Simulation summary

formula & symmetry & theory & remark & result \\
\hline
LaNiAl$_4$Ge$_2$ & R-3m, No. 166 & MACE-MPA-0 (machine-learned potential) & - & VRH shear modulus G 35.32 GPa; VRH Young's modulus 91.94 GPa; elastic modulus C$_{11}$ 131.1 GPa; elastic modulus C$_{12}$ 44.41 GPa; elastic modulus C$_{13}$ 54.43 GPa; elastic modulus C$_{33}$ 125.8 GPa \\
Ir$_7$Sn & Fm-3m, No. 225 & PET-MAD-S 1.6 (machine-learned potential) & - & VRH shear modulus G 158.4 GPa; VRH Young's modulus 399.9 GPa; elastic modulus C$_{11}$ 441.7 GPa; elastic modulus C$_{12}$ 199.9 GPa; elastic modulus C$_{44}$ 189.8 GPa; Poisson's ratio (Hill) 0.262 \\
WNi$_3$Zn$_2$ & P4/mmm, No. 123 & PET-OMat-S (machine-learned potential) & - & VRH shear modulus G 77.10 GPa; VRH Young's modulus 201.4 GPa; elastic modulus C$_{11}$ 283.9 GPa; elastic modulus C$_{12}$ 112.6 GPa; elastic modulus C$_{13}$ 142.1 GPa; elastic modulus C$_{33}$ 206.3 GPa \\
Sr$_4$Zr$_3$PbO$_{12}$ & P-1, No. 2 & SevenNet-0 (machine-learned potential) & - & VRH shear modulus G 70.07 GPa; VRH Young's modulus 179.6 GPa; maximum phonon frequency at Γ (simulation cell) 734.1 cm⁻¹; enthalpy of mixing ΔH$_{mix}$ from the Pnma end members SrZrO$_3$ and SrPbO$_3$ 8.483 meV per atom; Poisson's ratio (Hill) 0.281; longitudinal acoustic velocity (polycrystalline average) 6.281 km s⁻¹ \\
Ta2NbV3C3 & P3m1 & PET-OMat-S (machine-learned potential) & - & VRH shear modulus G 87.01 GPa; VRH Young's modulus 230.0 GPa; elastic modulus C$_{11}$ 391.2 GPa; elastic modulus C$_{12}$ 122.8 GPa; elastic modulus C$_{13}$ 130.8 GPa; elastic modulus C$_{33}$ 385.4 GPa \\
V$_2$Ir$_3$Mg & P4/mmm, No. 123 & SevenNet-l3i5 (machine-learned potential) & - & VRH shear modulus G 78.23 GPa; VRH Young's modulus 208.3 GPa; elastic modulus C$_{11}$ 322.5 GPa; elastic modulus C$_{12}$ 130.6 GPa; elastic modulus C$_{13}$ 178.2 GPa; elastic modulus C$_{33}$ 237.9 GPa \\
MgCdHg$_2$Se$_4$ & Cm, No. 8 & DFT-PBEsol & - & VRH shear modulus G 14.25 GPa; VRH Young's modulus 39.05 GPa; Poisson's ratio (Hill) 0.370; longitudinal acoustic velocity (polycrystalline average) 3.302 km s⁻¹; polycrystalline shear wave velocity 1.500 km s⁻¹; elastic Debye temperature θ$_D$ 165.8 K \\
Hf2P2TeSe & Imm2 & BEEF-vdW & - & VRH shear modulus G 73.53 GPa; VRH Young's modulus 177.9 GPa; Poisson's ratio (Hill) 0.210; longitudinal acoustic velocity (polycrystalline average) 4.836 km s⁻¹; polycrystalline shear wave velocity 2.930 km s⁻¹; elastic Debye temperature θ$_D$ 353.9 K \\
AgBiSBr$_2$ & Cmcm, No. 63 & DFT-PBEsol & - & VRH shear modulus G 17.40 GPa; VRH Young's modulus 46.36 GPa; Poisson's ratio (Hill) 0.332; longitudinal acoustic velocity (polycrystalline average) 3.207 km s⁻¹; polycrystalline shear wave velocity 1.609 km s⁻¹ \\
CdHgC4N4Se3S & P1 & DFT-PBEsol & - & VRH shear modulus G 2.63 GPa; VRH Young's modulus 6.75 GPa; maximum phonon frequency at Γ (simulation cell) 2156 cm⁻¹; enthalpy of mixing ΔH$_{mix}$ from the I-4 end members CdHgC$_4$N$_4$Se$_4$ and CdHgC$_4$N$_4$S$_4$ -0.090 meV per atom; Poisson's ratio (Hill) 0.282; longitudinal acoustic velocity (polycrystalline average) 1.566 km s⁻¹ \\
Hf2Zr2C & P4/mmm & DFT-PBEsol & - & VRH shear modulus G 63.87 GPa; VRH Young's modulus 166.6 GPa; elastic modulus C$_{11}$ 230.3 GPa; elastic modulus C$_{12}$ 102.1 GPa; elastic modulus C$_{13}$ 97.64 GPa; elastic modulus C$_{33}$ 220.3 GPa \\
Sc$_4$CS$_3$ & Cmmm, No. 65 & PET-MAD-S 1.6 (machine-learned potential) & - & VRH shear modulus G 76.59 GPa; VRH Young's modulus 183.2 GPa; Poisson's ratio (Hill) 0.196; longitudinal acoustic velocity (polycrystalline average) 7.488 km s⁻¹; polycrystalline shear wave velocity 4.606 km s⁻¹; elastic Debye temperature θ$_D$ 593.7 K \\
InSbSe$_3$ & P2$_1$/m, No. 11 & rVV10 & - & VRH shear modulus G 15.45 GPa; VRH Young's modulus 40.59 GPa; maximum phonon frequency at Γ (simulation cell) 200.2 cm⁻¹; Poisson's ratio (Hill) 0.313 \\
ordered Hf$_{0.5}$Ti$_{0.5}$Al & P4/mmm, No. 123 & SevenNet-0 (machine-learned potential) & - & VRH shear modulus G 31.65 GPa; VRH Young's modulus 86.90 GPa; elastic modulus C$_{11}$ 134.2 GPa; elastic modulus C$_{12}$ 97.72 GPa; elastic modulus C$_{13}$ 103.4 GPa; elastic modulus C$_{33}$ 152.1 GPa \\
Pd$_4$CuAl$_3$ & P4/mmm, No. 123 & PET-MAD-S 1.6 (machine-learned potential) & - & VRH shear modulus G 40.81 GPa; VRH Young's modulus 111.9 GPa; elastic modulus C$_{11}$ 159.9 GPa; elastic modulus C$_{12}$ 145.3 GPa; elastic modulus C$_{13}$ 130.1 GPa; elastic modulus C$_{33}$ 175.8 GPa \\
Mg2Hf2Pd & I4/mmm & PET-OMAD-S (machine-learned potential) & - & VRH shear modulus G 32.78 GPa; VRH Young's modulus 84.96 GPa; elastic modulus C$_{11}$ 107.3 GPa; elastic modulus C$_{12}$ 57.85 GPa; elastic modulus C$_{13}$ 55.09 GPa; elastic modulus C$_{33}$ 81.51 GPa \\
Sr2AgAuCo2Si4 & C222 & SevenNet-l3i5 (machine-learned potential) & - & VRH shear modulus G 31.62 GPa; VRH Young's modulus 84.45 GPa; Poisson's ratio (Hill) 0.336; longitudinal acoustic velocity (polycrystalline average) 4.452 km s⁻¹; polycrystalline shear wave velocity 2.215 km s⁻¹; elastic Debye temperature θ$_D$ 280.8 K \\
In4P2AsSb & I-42m & PET-OMAD-S (machine-learned potential) & - & VRH shear modulus G 25.63 GPa; VRH Young's modulus 66.33 GPa; elastic modulus C$_{11}$ 75.83 GPa; elastic modulus C$_{12}$ 44.04 GPa; elastic modulus C$_{13}$ 41.65 GPa; elastic modulus C$_{33}$ 76.34 GPa \\
TiCoNiAl & Pmmm & PET-OMat-S (machine-learned potential) & - & VRH shear modulus G 58.44 GPa; VRH Young's modulus 155.7 GPa; Poisson's ratio (Hill) 0.332; longitudinal acoustic velocity (polycrystalline average) 6.065 km s⁻¹; polycrystalline shear wave velocity 3.040 km s⁻¹; elastic Debye temperature θ$_D$ 435.9 K \\
aluminum orthoniobate & I4$_1$md, No. 109 & PET-MAD-S 1.6 (machine-learned potential) & - & VRH shear modulus G 113.6 GPa; VRH Young's modulus 291.1 GPa; elastic modulus C$_{11}$ 425.3 GPa; elastic modulus C$_{12}$ 59.32 GPa; elastic modulus C$_{13}$ 150.7 GPa; elastic modulus C$_{33}$ 436.9 GPa \\
Be4SeO3 & P-43m & DFT-PBEsol & - & VRH shear modulus G 101.7 GPa; VRH Young's modulus 250.1 GPa; maximum phonon frequency at Γ (simulation cell) 935.2 cm⁻¹; enthalpy of mixing ΔH$_{mix}$ from the F-43m end members BeSe and BeO 416.6 meV per atom; Poisson's ratio (Hill) 0.229; longitudinal acoustic velocity (polycrystalline average) 8.847 km s⁻¹ \\
RhCoP & F-43m & MACE-MPA-0 (machine-learned potential) & - & VRH shear modulus G 84.40 GPa; VRH Young's modulus 225.2 GPa; elastic modulus C$_{11}$ 420.5 GPa; elastic modulus C$_{12}$ 128.6 GPa; elastic modulus C$_{44}$ 57.51 GPa; Poisson's ratio (Hill) 0.334 \\
Li2Ga2S3Se & C2 & PET-OMAD-S (machine-learned potential) & - & VRH shear modulus G 19.94 GPa; VRH Young's modulus 51.82 GPa; Poisson's ratio (Hill) 0.300; longitudinal acoustic velocity (polycrystalline average) 4.573 km s⁻¹; polycrystalline shear wave velocity 2.446 km s⁻¹; elastic Debye temperature θ$_D$ 297.4 K \\
MnPb$_2$ & I4/mcm, No. 140 & PET-OMat-S (machine-learned potential) & not the ground state & VRH shear modulus G 23.76 GPa; VRH Young's modulus 60.18 GPa; elastic modulus C$_{11}$ 83.11 GPa; elastic modulus C$_{12}$ 34.65 GPa; elastic modulus C$_{13}$ 18.98 GPa; elastic modulus C$_{33}$ 77.54 GPa \\
K$_2$ScInI$_4$Br$_2$ & P-1, No. 2 & SevenNet-l3i5 (machine-learned potential) & - & VRH shear modulus G 4.09 GPa; VRH Young's modulus 10.83 GPa; Poisson's ratio (Hill) 0.325; longitudinal acoustic velocity (polycrystalline average) 2.122 km s⁻¹; polycrystalline shear wave velocity 1.081 km s⁻¹; elastic Debye temperature θ$_D$ 102.9 K \\
Rb$_2$PdSSe & Imm2, No. 44 & DFT-PBEsol & - & VRH shear modulus G 15.52 GPa; VRH Young's modulus 40.14 GPa; Poisson's ratio (Hill) 0.293; longitudinal acoustic velocity (polycrystalline average) 3.340 km s⁻¹; polycrystalline shear wave velocity 1.806 km s⁻¹ \\
Cd$_3$Zn$_3$S$_2$Se$_4$ & P3m1, No. 156 & PET-OMat-S (machine-learned potential) & - & VRH shear modulus G 20.40 GPa; VRH Young's modulus 54.05 GPa; elastic modulus C$_{11}$ 76.44 GPa; elastic modulus C$_{12}$ 39.05 GPa; elastic modulus C$_{13}$ 33.60 GPa; elastic modulus C$_{33}$ 98.53 GPa \\
RuIr$_2$Si$_2$ & P-3m1, No. 164 & PET-MAD-S 1.6 (machine-learned potential) & - & VRH shear modulus G 94.74 GPa; VRH Young's modulus 247.4 GPa; elastic modulus C$_{11}$ 353.0 GPa; elastic modulus C$_{12}$ 136.9 GPa; elastic modulus C$_{13}$ 169.8 GPa; elastic modulus C$_{33}$ 260.2 GPa \\
BiSb$_3$P$_4$S$_4$ & P1, No. 1 & PET-MAD-S 1.6+D3(BJ) (machine-learned potential) & - & VRH shear modulus G 11.74 GPa; VRH Young's modulus 29.17 GPa; maximum phonon frequency at Γ (simulation cell) 462.0 cm⁻¹; enthalpy of mixing ΔH$_{mix}$ from the P1 end members SbPS and BiPS -0.992 meV per atom; Poisson's ratio (Hill) 0.242 \\
CdIn2GeO6 & R-3 & PET-MAD-S 1.6 (machine-learned potential) & - & VRH shear modulus G 73.69 GPa; VRH Young's modulus 190.6 GPa; elastic modulus C$_{11}$ 299.1 GPa; elastic modulus C$_{12}$ 136.6 GPa; elastic modulus C$_{13}$ 71.95 GPa; elastic modulus C$_{33}$ 243.8 GPa \\
ordered Ge$_{0.5}$Si$_{0.5}$O$_2$ & Cmmm, No. 65 & PET-OMAD-S (machine-learned potential) & - & VRH shear modulus G 164.5 GPa; VRH Young's modulus 407.0 GPa; Poisson's ratio (Hill) 0.237; longitudinal acoustic velocity (polycrystalline average) 9.498 km s⁻¹; polycrystalline shear wave velocity 5.576 km s⁻¹; elastic Debye temperature θ$_D$ 897.7 K \\
Hf2NbCN2 & I4mm & PET-OMat-S (machine-learned potential) & - & VRH shear modulus G 148.4 GPa; VRH Young's modulus 373.4 GPa; elastic modulus C$_{11}$ 452.9 GPa; elastic modulus C$_{12}$ 203.9 GPa; elastic modulus C$_{13}$ 126.6 GPa; elastic modulus C$_{33}$ 492.6 GPa \\